First-principles data

Formula & System & Theory & Remark & Barrier height measured from the adsorbed state [eV] & TS energy relative to separated reactants [eV] \\
\hline
amorphous SiO2 with 4.1×10¹⁴ OH/cm² & reaction O-H* + BuCCH → O-(BuCCH·H)* (BuCCH = 1-hexyne), 1.45 nm² cell & ωB97M-V//r2SCAN+rVV10 & r2SCAN+rVV10 missed its lab check on barriers; one patch of a glass that a learned potential made; the slab has a lower form & 1.86 & 0.89 \\